monoanion [WO2(C2HO4)(C2O4)(H2O)]⁻ in water solution, octahedral, singlet, ligand bound by 3 carboxyl O, protonated at carboxyl O; ligand, in any protonation state: oxalate by B3LYP-D4/C-PCM with 12 explicit outer waters (remark: a species may have a lower form) -> mean tungsten–carboxyl oxygen bond length 2.041 Å, average W–O distance to the oxo ligands 1.741 Å, mean bond length ⟨W–Ow⟩ 2.286 Å, number of hydrogen bonds accepted from the solute by outer-shell water molecules 2, number of hydrogen bonds donated to the solute by outer-shell water molecules 8